Al2B2N3P [Cm], (010) surface, 4.0 Å film / GGA-PBE / EA 4.41 eV
rhombohedral TlGaGe2Te2 [R3m, No. 160], isolated sheet, 1 layer / HSE03 (remark: doubtful) / EA 5.00 eV
wurtzite GaAs (11-20) surface [P63mc, No. 186], 4.0 Å film / r²SCAN / EA 3.71 eV [measured: GaAs (F-43m): electron affinity 4.07 eV (p-type)]
rhombohedral ordered In0.6Al0.4P0.2As0.8 (11-20) surface [R3m, No. 160], 8.4 Å film / GGA-PBEsol / EA 3.84 eV
trigonal ordered Cd0.5Zn0.5Se (11-20) surface [P3m1, No. 156], 8.3 Å film / vdW-DF2 / EA 4.72 eV
MgGeN2 [P3m1], (11-20) surface, 9.7 Å film / PBE+D3(BJ) / EA 3.88 eV
hexagonal BN [P-6m2, No. 187], isolated sheet, 3 layers / GGA-PBE / EA 1.36 eV [measured: BN (cubic, F-43m): electron affinity -0.3 eV]
orthorhombic CdPdO2 (110) surface [Pmna, No. 53], 5.3 Å film / r²SCAN / EA 4.33 eV
rhombohedral BiSbTe3 [R3m, No. 160], isolated sheet, 1 layer / PBE+D3 / EA 4.38 eV
hexagonal GaTe [P63/mmc], sheet, 3 layers / rSCAN / EA 4.20 eV
monoclinic MoSeTe [C2/m, No. 12], isolated sheet, 2 layers / PBE+D3(BJ) / EA 3.92 eV
In2GaSb3Te9, isolated sheet / rSCAN (remark: doubtful) / EA 5.05 eV